crystal	space group	functional	ratio of absorption cross-section to particle volume for a small sphere suspended in water at wavelengths of 400 to 700 nm [μm²/μm³]	ratio of absorption cross-section to particle volume for a small sphere suspended in water at wavelengths of 700 to 1350 nm [μm²/μm³]
tetragonal Cu₄MgP₃	P4/mmm	r2SCAN	8.9	10